Crystal; Space group; Theory; Shear elastic modulus [GPa]; Young's modulus E [GPa]
CuNiMoO5; C2/c; r2SCAN; 40; 104
Rh2NbAl; P4/mmm; r2SCAN; 114; 293